First-principles data

[r2SCAN with a full core hole] amorphous InGaZnO₄ quenched at 3 K/ps, O atom (of a hydroxyl; neighbours Ga at 1.94 Å (which has 5 O), In at 2.29 Å (6 O), In at 2.62 Å (6 O); H at 0.972 Å; 0.97 Å from the defect) at interstitial H (charge +1; as a hydroxyl; nearest metals Ga at 2.5 Å, In at 2.7 Å, Ga at 2.9 Å, In at 3.1 Å and Zn at 3.1 Å), spectrum broadened by 1 eV, photon energies calibrated using the experimental ZnO peak (remark: not checked against measurements; a learned potential made the glass): cross section at the 1st of 2 maxima in the O K-edge NEXAFS spectrum = 1.47 Mb, maximum cross-section σ_max of O K-edge absorption peak 2 of 2 = 1.23 Mb